Calculated properties

1. In6Al in C2/m, (100) surface, 5.8 Å film: r2SCAN meta-GGA surface energy 0.35 J m-2
2. anti-rutile dititanium nitride, (001) surface plane, 4.5 Å thick film: r²SCAN+rVV10 DOS near E_F (about ±0.2 eV) 1.021 states/eV per atom